a-HfO₂ slab with 6.7 surface OH per nm², MoCl5 adsorbed on a full inhibitor layer of 3-hexyne (bound by hexyne + H* → C6H11*; 2.5 per nm²), surface cell area 1.19 nm², p = 10 Pa / transition-state theory on HSE06-D3(BJ)//r2SCAN+rVV10 (remark: not checked against measurements; one patch of a glass that a learned potential made; the adsorbed precursor is ionized, so this holds only at about one per cell; with estimated vibrations) / base-10 logarithm of the equilibrium fractional coverage of the intact adsorbate at 400 °C, without reactions -3.0
Si(100)(2×1) with two H atoms per dimer (one on each Si), etch step (*Si)2(*SiH)SiF + HF(g) → (*Si)2SiF2 + *SiH2 (HF breaking the Si-Si dimer bond; doped with As; As in place of a subsurface Si, two bonds from the site), 1.18 nm² supercell / RPBE//r2SCAN+rVV10 (remark: not checked against measurements; a state is metallic, and so sensitive to the k-mesh; for very heavy doping, and the dopant's effect is uncertain by about 0.1 eV) / product energy relative to the separated reactants -0.85 eV
amorphous In-Ga-Zn oxide (In:Ga:Zn = 1:3:6), Zn atom (neighbours O at 1.90, 1.92, 1.99 and 2.08 Å; nearest metal Ga at 2.72 Å; 4.28 Å from the defect) at an O vacancy (charge +1; the missing O was bonded to 2 Ga and 2 Zn; nearest metals Ga at 1.8 Å, Zn at 1.9 Å, Ga at 2.4 Å, Zn at 2.4 Å and Ga at 3.5 Å) / HSE06 on r2SCAN geometries (remark: a learned potential made the glass; this form is never the stable one in HSE06) / s-projected atomic spin population (PAW sphere) 0.001 electrons / p spin population ρ_p inside the atom's PAW sphere 0.002 electrons / d component of the site-projected spin magnetisation (PAW sphere) 0.001 electrons
interstitial carbon at the (131) twin boundary in C54 TiSi₂, 1 solute atom per 0.73 nm², axes chosen with a < b < c / PBEsol (remark: not checked against measurements) / most negative segregation energy from an interstitial site in bulk TiSi₂ (negative if segregation is favoured) -1.21 eV
RuO(acac)* → Ru(acac)* + O* on the Ru(101̄5) surface, acac: acetylacetonate / rev-vdW-DF2 / ruthenium-oxygen distance in the activated complex (bond being broken) 3.16 angstrom / absolute value of the transition-state imaginary frequency, frozen slab 145 cm^-1 / net QTAIM charge on the adsorbate in the transition state -1.27 e / ZPE correction to the forward barrier -0.02 eV
wurtzite GaN doped with 25% Sc on the cation sites, (0001) film, +2% biaxial strain, Ga₃₆Sc₁₂N₄₈ SQS cell, homogeneous polarization switching via the h-BN-like structure / PBEsol (remark: the same calculation in r2SCAN+rVV10 missed its lab check; real films switch at far lower fields) / intrinsic coercive field from the maximum slope of the switching path, forward 21.9 MV/cm / intrinsic E_c from the steepest slope of the path (backward) 21.9 MV/cm
polar orthorhombic (Pca21) ZrO2 with Al on 6.25% of the cation sites and F on 3.12% of the anion sites, stress-free, one quasi-random Zr30Al2O62F2 cell, uniform polarization reversal with the polar and spacer layers swapping roles / r2SCAN+rVV10 (remark: not checked against measurements) / transition-state energy for polarization switching, relative to the initial polar state 40.5 meV per formula unit / E_reversed − E_initial (dopants fixed in place) 31.2 meV per formula unit / half of the polarisation reversal 2P_s along the c-axis 43.6 μC cm⁻²
amorphous Si₃₆N₂₂C₂₈H₅₄ (SiCN:H, [H] = 39 at.%), one HF molecule, at one supercell's bottleneck, with a closest H–N contact of 1.97 Å and its centre 1.35 Å from the nearest atom of the empty host / PBE0-D3(BJ) on r2SCAN+rVV10 geometries (remark: not checked against measurements; the glass is a bond-switching model; for the intact gas, which may also react with the glass; what the saddle joins is unconfirmed; the barrier is only a lower bound for its path; a lower path may be missing) / activation energy of permeability (peak of the lowest-barrier path across the glass, gas-phase reference) 0.57 eV / E_a for diffusion (highest transition state on the easiest route through the glass vs. the most stable site) 1.34 eV
SiFBr⁻ formation by electron attachment to gas-phase SiFBrI with loss of a neutral iodine atom / r2SCAN-D4//ωB97X-D3(BJ) (remark: not checked against measurements) / thermodynamic threshold (T = 0 K) 0.55 eV
Th-doped Σ9 (114)[11̄0] symmetric tilt grain boundary of fcc Ir, one solute per 1.25 nm² of boundary area / PBEsol (remark: only its sign in r2SCAN was checked against measurements; the parted cell's thin grains changed as it relaxed) / change in Griffith work of interfacial separation per solute atom (Rice-Wang, negative if embrittling), solute at the energetically preferred site on either fracture surface -1.53 eV
InGaZnO₄ in a low-density amorphous state at 5.53 g/cm³, O atom (bonded to 3 In and 1 Zn; 2.61 Å from the defect) at an O vacancy (charge 0; the missing O was bonded to 2 In and 1 Ga; nearest metals In at 1.5 Å, Ga at 1.7 Å, In at 2.5 Å, Zn at 3.2 Å and In at 3.5 Å) / HSE06 on r2SCAN geometries (remark: such values missed their lab check; a learned potential made the glass; the sign means little, as η is near 1) / ¹⁷O quadrupole coupling constant (C_Q) 3.24 MHz
gas-phase dissociative electron attachment e⁻ + Rh(hfac)(C2H4) → Rh(C2H4)⁻ + hfac, hfac: hexafluoroacetylacetonato / PBE0-D3(BJ)//ωB97X-D3(BJ) (remark: not checked against measurements) / thermodynamic threshold (T = 0 K) 3.25 eV